First-principles data

transition-state theory on rev-vdW-DF2//r2SCAN+rVV10 run on bare W(110) slab, (tert-butylimido)tris(dimethylamido)tantalum adsorbed on a full inhibitor layer of butanethiol (bound by BuSH → C4H9* + S* + ½ H2; 2.7 per nm²), less one molecule per cell,, in-plane cell area 1.48 nm², pressure of the gas 10 Pa (remark: not checked against measurements; the inhibitors move aside, over an unknown barrier; with estimated vibrations) finished: log₁₀ of the equilibrium fractional surface coverage of the undissociated molecule at 250 °C, reactions excluded = -11.8
r²SCAN run on H interstitial in an amorphous Ga-Zn mixed oxide (Ga:Zn = 5:1 by moles of metal), +1 charge state, OH with O bonded to Ga×2 (1.89/1.90 Å), d(H···O) = 1.61 Å to the next O (remark: a learned potential made the glass; this method's wavenumbers just missed their lab check) finished: harmonic O-H stretching frequency = 2900 cm-1, bond length d(O-H) = 1.004 Å, H Bader charge = 0.64 e
HSE run on HfO2 (Pca21), vacancy of O next to a vacancy of O, in its lowest form at each charge (remark: the pair may not be bound; not checked against measurements) finished: relaxation volume in charge state +2 with the Fermi level at the valence band maximum = -0.5 Å^3, relaxation volume in charge state +2 with the Fermi level at the conduction band minimum = 2.3 Å^3, dE_f/dε_∥ ((001) biaxial strain, tension positive, charge state +2, EF = E_VBM) = -1 meV/%, strain derivative of the defect formation energy under uniaxial tension along [100], charge state +2, Fermi level at the VBM = -8 meV/%
r2SCAN with HSE06 band edges run on Al2MgO4 spinel, As_O (remark: the host's gap may be too narrow; this method missed its lab check) finished: (2+/1+) thermodynamic transition level above the valence band edge = 2.74 eV, (2+/1+) thermodynamic transition level below the conduction band edge = 4.45 eV, (1+/0) thermodynamic transition level above the valence band edge = 3.72 eV, (1+/0) thermodynamic transition level below the conduction band edge = 3.46 eV, (0/1−) thermodynamic transition level above the valence band edge = 4.38 eV, (0/1−) thermodynamic transition level below the conduction band edge = 2.80 eV
HSE run on an O vacancy with added S near the interface of amorphous HfO2 on amorphous In2O3, 1.0 Å into the amorphous HfO2 from interface 1 (remark: one site in one model) finished: M_tot (spin) for charge state +1 = 1 μ_B, nearest-neighbor distance of the S atom, to In, charge state +1 = 2.421 Å, intrinsic atomic orbital (IAO) partial charge of S in charge state +1 = -0.22 e, largest atomic Hirshfeld spin population, on S, charge state +1 = 0.41 μ_B
RPBE//rev-vdW-DF2 run on the reaction SiH2F* → SiH2* + F* on Si-terminated hexagonal MoSi2(10-11) (remark: not checked against measurements; the surface itself rearranges; a pose with a barely broken bond is lower) finished: reaction energy with each species adsorbed separately = -0.27 eV
PBEsol ΔSCF on r2SCAN+rVV10 geometries run on Co(0001) (clean surface), S atom (in C2H5S; bonded to C, and to 3 Co of the surface) of the adsorbed product of the step EtSH → SEt* + H* (EtSH dissociates at a bond to H), adsorbed at a surface density of 1.19 × 10¹⁴ per cm² (remark: not checked against measurements; the product may have lower forms) finished: core-level S 2p3/2 binding-energy shift (relative to S bonded to H and C in gaseous EtSH, after adding the adsorbate-free surface's work function) = -1.83 eV
HISS run on near-interface Si dangling bond with two O and one Si back-bonds at SiO2 on Si(110), 1.4 Å into the amorphous SiO2 from interface 1, total charge 0, reaction: Si• + H2O → Si-OH + H (remark: one path at one site in one model; the released atom ends up bonded, not free; an end point may not be fully relaxed; more than one step, with one saddle converged; not checked against measurements) finished: ΔETS vs. DB⁰ + H2O(g) = 0.48 eV
r2SCAN+rVV10 run on bare Ru(0001) slab, ethanethiol adsorbed, lateral cell area: 1.01 nm² finished: change in surface dipole moment per simulation cell upon adsorption (positive when its positive end faces outward) = 0.63 e Å, work function change ΔΦ on adsorption = -1.14 eV, zero-point energy correction to the adsorption energy = 0.03 eV, harmonic ΔS of adsorption at 250 °C and 1 bar = -174 J/(mol K)
rev-vdW-DF2 run on WOCl4 (I4) (remark: has imaginary modes) finished: d_min(Cl-Cl) = 3.236 Å, minimum Cl-O distance = 2.961 Å, minimum Cl-W distance = 2.305 Å, minimum O-W distance = 1.751 Å
HSE06 on r2SCAN geometries run on amorphous indium gallium zinc oxide with an atomic ratio of In:Ga:Zn = 2:2:1, In atom (bonded to 6 O; to 5 O without the defect; 2.92 Å from the defect) at interstitial H (charge -1; as a hydroxyl; nearest metals Ga at 2.7 Å, Zn at 2.7 Å, In at 2.9 Å, In at 2.9 Å and In at 3.1 Å) (remark: such values missed their lab check, which had only other elements; a learned potential made the glass; metals trap two of the electrons, and in HSE06 such forms are almost never as stable as charge +1) finished: ¹¹⁵In NMR quadrupolar coupling parameter C_Q = -246 MHz
HSE06-D3(BJ)//r2SCAN+rVV10 run on amorphous Al2O3 with an unpassivated surface, reaction Al* + ZrCl4(g) → [1 Zr in Al's place, with 1 Cl adsorbed]* + AlCl3(g) at a top Al atom (originally bonded to 3 O), lateral cell area of 1.11 nm² (remark: not checked against measurements; one patch of a glass that a learned potential made) finished: energy change of the conversion reaction = -0.23 eV
RPBE ΔSCF on r2SCAN+rVV10 geometries run on gaseous 2,2,2-trifluoroethanol (CF3CH2OH), C atom (bonded to 2 H, O and C), isolated-molecule calculation finished: C 1s ionization potential (IP, relative to vacuum, aligned to one experimental line) = 293.41 eV, ΔEB(C 1s) relative to C bound to 4 H in CH4(g) = 2.57 eV
LAK on r2SCAN geometries run on amorphous indium gallium zinc oxide with an atomic ratio of In:Ga:Zn = 2:1:1, Ga atom (bonded to 4 O at 1.82 to 1.88 Å), sample 4, generated by quenching, no defect introduced (remark: such values missed their lab check; a learned potential made the glass) finished: gallium-71 quadrupolar coupling C_Q = 5.8 MHz
CCSD(T)//PBE0-D3(BJ) run on gas-phase reaction SnH3(SiH3) → SnH3 + SiH3 finished: reaction enthalpy for bond cleavage at 298 K = 277.7 kJ mol⁻¹
HSE06 on r2SCAN geometries run on amorphous indium gallium zinc oxide with an atomic ratio of In:Ga:Zn = 1:3:2, O atom (bonded to 1 In, 1 Ga and 2 Zn; 3.21 Å from the defect) at interstitial H (charge +1; as a hydroxyl; nearest metals Zn at 2.4 Å, In at 2.4 Å, Zn at 2.5 Å, Zn at 2.7 Å and Zn at 2.7 Å) (remark: such values missed their lab check; a learned potential made the glass) finished: ¹⁷O quadrupolar coupling constant C_Q = -2.95 MHz